Calculated properties

compound & space group & case & functional & result \\
\hline
hexagonal close-packed lanthanum metal(10$\bar{1}$0) & - & thickness t = 9.5 Å & revPBE+D3(BJ) & electronic DOS in a window of about ±0.2 eV centered on the Fermi energy 1.729 states/eV per atom \\
In$_{2}$B$_{2}$AsP$_{3}$ & Pm & - & r2SCAN & length of lattice vector a 6.444 Å; unit-cell edge length b 3.719 Å; c lattice constant 6.660 Å; angle between the a and c axes of the conventional cell 108.8 degrees \\